Calculated properties

Compound & Symmetry & Method & Remark & Result \\
\hline
Zr3Ag3Cd2 & Pmm2, #25 & DFT-PBEsol & - & theoretical density 8.768 g cm⁻³; mean nearest-neighbour distance 2.901 angstrom; lattice constant a 4.986 angstrom; cell length b 5.867 angstrom; c lattice constant 5.323 angstrom; mean distance between the cadmium site and the 12 closest atoms 3.017 angstrom \\
Ag3Cu2PdSn2 & R3m, #160 & MACE-MPA-0 (machine-learned potential) & without LO-TO splitting & highest optical phonon frequency at Γ 155 cm-1 \\